DFT (PBEsol) gives an oxygen-for-nitrogen substitution (site 1 of 2) in β-germanium(IV) nitride (1 in 16) an a-axis lattice constant of 8.152 Å, a unit cell dimension c of 3.114 Å, a ⟨d⟩ from the doped site to its 3 NNs of 1.930 Å and a relative variation of the volume per atom of 1.979 %.
DFT (r2SCAN) gives a vanadium-for-niobium substitution (next to 6 N) in Nb<sub>3</sub>CN<sub>2</sub> (space group Amm2) (6.67% V) an a-axis lattice constant of 2.849 Å, a lattice parameter b of 2.977 Å, a unit cell dimension c of 15.45 Å, a ⟨d⟩ from the doped site to its 6 NNs of 2.189 Å and a relative variation of the volume per atom of -1.252 %.
DFT (PBEsol) predicts that a lead-for-zinc substitution in ZnNaAs (space group P4/nmm) (1 in 8) has an a-axis lattice constant of 4.252 Å, a unit cell dimension c of 7.064 Å, a ⟨d⟩ from the doped site to its 4 NNs of 2.833 Å and a relative variation of the volume per atom of 6.749 %.
r2SCAN+D3(BJ) predicts that PtSeS (space group P3m1) has an a-axis lattice constant of 3.635 Å and a unit cell dimension c of 15.60 Å.